Computed values

Compound  Space group  Theory  Result
monoclinic SnSi2O6  C2/c  r²SCAN shifted to the HSE06 gap  refractive index n along [010] at λ = 589 nm 1.67; refractive index at 589 nm approximately along c* 1.68; index of refraction at 7° to the a-axis for a wavelength of 589 nm 1.69
CsK3Mg2Sn2  Pm  r²SCAN shifted to the HSE06 gap  index of refraction at 35° to the a-axis for a wavelength of 589 nm 2.55; index of refraction at 589 nm for light polarized 49° from the c-axis 4.14; refractive index n along [010] at λ = 589 nm 3.85
SrZnAs2O7  P21/c  r²SCAN shifted to the HSE06 gap  refractive index n along [010] at λ = 589 nm 1.74; refractive index n for 589 nm light polarised normal to (001) 1.75; a-axis refractive index at 589 nm 1.77
monoclinic TlMnSnBr5  C2/c  r²SCAN+U+rVV10 shifted to the HSE06 gap  index of refraction at 589 nm for light polarized 35° from the c-axis 2.17; index of refraction at 12° to the a-axis for a wavelength of 589 nm 2.18; refractive index n along [010] at λ = 589 nm 2.20
monoclinic C16H13Br2ClN2O3  P2_1  r²SCAN+rVV10 shifted to the HSE06 gap  refractive index n along [010] at λ = 589 nm 1.68; index of refraction at 43° to the a-axis for a wavelength of 589 nm 1.82; index of refraction at 589 nm for light polarized 17° from the c-axis 1.93
La2TeO6  P212121  r²SCAN shifted to the HSE06 gap  a-axis refractive index at 589 nm 1.94; refractive index n along [010] at λ = 589 nm 1.93; c-axis refractive index at 589 nm 1.94
triclinic C14H10O4Sn  P-1  r²SCAN+rVV10 shifted to the HSE06 gap  RI at 589 nm (vibration direction 5° from b) 2.06; refractive index at 589 nm nearly normal to the bc plane 2.12; refractive index at 589 nm approximately along c* 2.23
C10H13NO3  P-1  r²SCAN+rVV10 shifted to the HSE06 gap  RI at 589 nm (vibration direction 19° from b) 1.52; index of refraction at 21° to the a-axis for a wavelength of 589 nm 1.85; index of refraction at 589 nm for light polarized 20° from the c-axis 2.08
orthorhombic Ba2SnS4  Ama2  r²SCAN+rVV10 shifted to the HSE06 gap  a-axis refractive index at 589 nm 2.31; refractive index n along [010] at λ = 589 nm 2.26; c-axis refractive index at 589 nm 2.34
tetragonal Tl2TiBr2F4  I4/mmm  r²SCAN shifted to the HSE06 gap  n⊥c (λ = 589 nm) 2.01; c-axis refractive index at 589 nm 2.02
tetragonal Tl2CeO2F2  I4/mmm  r²SCAN shifted to the HSE06 gap  n⊥c (λ = 589 nm) 2.15; c-axis refractive index at 589 nm 1.99
triclinic Ca4ZrTi3Ge4O20  P-1  r²SCAN shifted to the HSE06 gap  index of refraction at 30° to the a-axis for a wavelength of 589 nm 1.93; index of refraction at 589 nm for light polarized 58° from the c-axis 1.95; RI at 589 nm (vibration direction 33° from b) 2.09